DFT results

formula	space group	system	functional	result
BaCaIr2Ge6	#38	under 3 GPa pressure	DFT (r2SCAN)	longest center-to-vertex distance in the Ca coordination polyhedron 3.497 Å; volume change -2.905 %
CaFeOS	P21	+1.2% biaxial strain in the (100) plane	hybrid DFT (HSE06)	longest center-to-vertex distance in the Ca coordination polyhedron 2.317 Å